4H-SiC (P63mc), Ag on Si's site, on the 2b site with 4 C neighbours at a mean 1.89 Å by DD-RSH-CAM (remark: a charge may not be stable) -> highest stable charge state 2 e
ordered PbZr0.5Ti0.5O3 (R3m, #160), Mo dopant on a Zr site (Mo_Zr) by DD-RSH-CAM -> highest stable charge state 2 e
HfZrO4 (Cmmm), H on O's site, on the 4g site with 1 Hf + 2 Zr neighbours at a mean 2.10 Å by r2SCAN with HSE06 band edges (remark: the carriers may be the host's own; a further charge may be stable; this method missed its lab check) -> highest stable charge state 1 e, lowest value of q among the stable charge states 0.00 e